Computed values

Within r²SCAN+rVV10, the etch step (*O)3HfF + H2O(g) → (*O)2HfF(OH)···*OH (H2O adding across the Hf-O back bond; Hf in place of the reacting Si atom) on α-cristobalite SiO2(101) with 4.9 single silanols per nm² (1.63 nm² cell) is found to have a highest occupied level of the slab relative to the vacuum level before reaction of -8.24 eV, an energy of the lowest unoccupied state of the initial slab, referenced to vacuum of -1.61 eV and a μ_⊥(TS) − μ_⊥(initial surface) per cell, positive toward the vacuum of 0.19 e Å.

the reaction Ru(CH3)(CO)2* → Ru(CO)2* + CH3* on Ru(0001) was studied in harmonic transition-state theory on RPBE//rev-vdW-DF2 (remark: no saddle, as the path falls straight to the products), where its base-10 logarithm of the forward reaction rate constant in s⁻¹ at 200 °C equals 9.8, its base-10 logarithm of the forward reaction rate constant in s⁻¹ at 300 °C equals 10.4, its base-10 logarithm of the forward reaction rate constant in s⁻¹ at 400 °C equals 10.8 and its log10 of the reverse rate constant in s⁻¹ at 300 °C, per site at unit coverages equals 10.0.

Within G0W0@r²SCAN on r²SCAN+rVV10 geometries, o-ZrO2 (Pca2₁, polar) ((001) thin film under +1% biaxial strain) (remark: not checked against measurements) is found to have a calculated band gap E_g of 5.74 eV.

the surface reaction CHCO_ads → CH_ads + CO_ads over Mo(321) was studied in optB88-vdW//rev-vdW-DF2 (remark: not checked against measurements), where its reaction energy with each species adsorbed separately equals -0.02 eV.